Simulation summary

When LiBa4Sb3O12 in Im-3m, cubic is calculated with DFT-r2SCAN, the density is 6.61 g/cm³, the energy above competing phases is -41 meV/atom and the cohesive energy is 4.95 eV/atom. When beta-CrPO4 in Cmcm, orthorhombic is calculated with r2SCAN+U, the density is 3.94 g/cm³ and the energy above competing phases is -36 meV/atom. We ran DFT-PBEsol on Ti3Ge2 in P4/mbm, tetragonal and found that its density is 6.14 g/cm³, its energy above competing phases is 44 meV/atom and its states at Fermi level is 0.85 per eV per atom. We ran DFT-r2SCAN on La3Sn in Pm-3m, cubic and found that its density is 6.92 g/cm³, its energy above competing phases is -2 meV/atom, its cohesive energy is 4.32 eV/atom and its states at Fermi level is 1.25 per eV per atom. When Mg7Tl5 in Cmmm is calculated with DFT-r2SCAN, the density is 6.99 g/cm³, the energy above competing phases is 22 meV/atom, the cohesive energy is 1.90 eV/atom and the states at Fermi level is 0.36 per eV per atom. We ran r2SCAN+rVV10 on Ba2ZnSi2O7 in C2/c, monoclinic and found that its density is 4.78 g/cm³, its energy above competing phases is -25 meV/atom and its cohesive energy is 6.00 eV/atom. Experimentally, Ba2ZnSi2O7 (C2/c) has a density of 4.75 g/cm³ (Eu-doped). When Sm2O3 in C2/m is calculated with DFT-r2SCAN, the density is 7.74 g/cm³ and the energy above competing phases is 14 meV/atom. In the lab, Sm2O3 (C2/m) shows a density of 7.43 g/cm³ (monoclinic). We ran DFT-r2SCAN on LiBiO3 in Pccn, orthorhombic and found that its density is 7.46 g/cm³, its energy above competing phases is -6 meV/atom and its cohesive energy is 3.82 eV/atom. We ran DFT-r2SCAN on Ta5Co in C2/m, monoclinic and found that its density is 15.81 g/cm³, its energy above competing phases is 60 meV/atom, its cohesive energy is 7.45 eV/atom and its states at Fermi level is 0.68 per eV per atom. We ran DFT-r2SCAN on Ni3RuSi4 in R3, rhombohedral and found that its density is 7.02 g/cm³, its energy above competing phases is 35 meV/atom, its cohesive energy is 5.36 eV/atom and its states at Fermi level is 0.32 per eV per atom. We ran DFT-r2SCAN on A-type Pr2O3 in P-3m1, trigonal and found that its density is 6.85 g/cm³ and its energy above competing phases is -439 meV/atom. In experiments on it, the density is 7.07 g/cm³ (hexagonal). We ran r2SCAN+rVV10 on rhombohedral Sb in R-3m (no spin) and found that its density is 6.59 g/cm³, its cohesive energy is 2.80 eV/atom and its states at Fermi level is 0.074 per eV per atom. As measured, Sb (rhombohedral, R-3m) has a density of 6.7 g/cm³ (293 K) and a cohesive energy of 63 kcal/mol, or 2.73 eV per atom (atomization enthalpy at 298 K). We ran DFT-r2SCAN on WTc2P12 in C2/c, monoclinic and found that its density is 5.39 g/cm³, its energy above competing phases is 48 meV/atom and its cohesive energy is 4.46 eV/atom. We ran r2SCAN+rVV10 on TiSn3Ge8Te12 in Cm, monoclinic and found that its density is 6.11 g/cm³, its energy above competing phases is 97 meV/atom, its cohesive energy is 3.36 eV/atom and its states at Fermi level is 0.00 per eV per atom. When ScMg2Al in Pmmm, orthorhombic is calculated with DFT-r2SCAN, the density is 2.44 g/cm³, the energy above competing phases is 39 meV/atom, the cohesive energy is 2.96 eV/atom and the states at Fermi level is 0.43 per eV per atom. We ran r2SCAN+U on NiFeV4O12 in C2, monoclinic and found that its density is 3.52 g/cm³ and its energy above competing phases is 16 meV/atom. We ran DFT-r2SCAN on Ti3O4 in I4/mmm, tetragonal and found that its density is 4.97 g/cm³, its energy above competing phases is 40 meV/atom, its cohesive energy is 6.64 eV/atom and its states at Fermi level is 0.30 per eV per atom. When Bi24TiSb7Te48 in Cm, monoclinic is calculated with r2SCAN+rVV10, the density is 7.02 g/cm³, the energy above competing phases is 58 meV/atom and the cohesive energy is 2.77 eV/atom. We ran DFT-r2SCAN on ZrNi4Sn in F-43m (no spin) and found that its density is 9.14 g/cm³ and its cohesive energy is 4.92 eV/atom. When BaLa2Ru in Pmmn is calculated with DFT-r2SCAN, the density is 5.53 g/cm³, the energy above competing phases is 36 meV/atom, the cohesive energy is 4.25 eV/atom and the states at Fermi level is 0.59 per eV per atom. We ran DFT-r2SCAN on CdZn4O5 in I-4m2 and found that its density is 5.99 g/cm³, its energy above competing phases is 38 meV/atom and its cohesive energy is 3.64 eV/atom. When Ta8B11 in Imm2 is calculated with DFT-r2SCAN, the density is 13.22 g/cm³, the energy above competing phases is 18 meV/atom, the cohesive energy is 7.69 eV/atom and the states at Fermi level is 0.23 per eV per atom. When L10 PtZn is calculated with DFT-r2SCAN, the density is 15.29 g/cm³, the energy above competing phases is -79 meV/atom, the cohesive energy is 4.21 eV/atom and the states at Fermi level is 0.21 per eV per atom. We ran DFT-r2SCAN on Y2O2(O2) in C2/m, monoclinic and found that its density is 5.20 g/cm³, its energy above competing phases is 1 meV/atom and its cohesive energy is 6.50 eV/atom. We ran DFT-r2SCAN on Ca3Pd4P4 in Immm, orthorhombic and found that its density is 5.82 g/cm³, its energy above competing phases is 75 meV/atom, its cohesive energy is 4.27 eV/atom and its states at Fermi level is 0.44 per eV per atom. When YTa3N6 in P21/m, monoclinic is calculated with r2SCAN+rVV10, the density is 10.54 g/cm³, the energy above competing phases is 49 meV/atom and the cohesive energy is 7.27 eV/atom. We ran DFT-r2SCAN on NaFe2As2 in I4/mmm, tetragonal and found that its density is 4.87 g/cm³, its cohesive energy is 3.53 eV/atom and its states at Fermi level is 0.142 per eV per atom. We ran DFT-r2SCAN on SrS3 in P-421m, tetragonal and found that its density is 3.38 g/cm³, its energy above competing phases is 40 meV/atom and its cohesive energy is 3.86 eV/atom. We ran r2SCAN+U+rVV10 on ZnNi9O10 in P-1, triclinic and found that its density is 6.86 g/cm³ and its energy above competing phases is 10 meV/atom. We ran r2SCAN+D4 on TiNb2Te6 in C2/m, monoclinic and found that its density is 6.66 g/cm³, its energy above competing phases is 22 meV/atom and its states at Fermi level is 0.46 per eV per atom. When GaSb7(PO4)8 in Cm is calculated with rev-vdW-DF2, the density is 4.22 g/cm³ and the energy above competing phases is 24 meV/atom. We ran r2SCAN+rVV10 on AlTaO4 in Pbcn and found that its density is 7.56 g/cm³, its energy above competing phases is -34 meV/atom and its cohesive energy is 7.18 eV/atom. As measured, it has a density of 7.47 g/cm³ (alumotantite).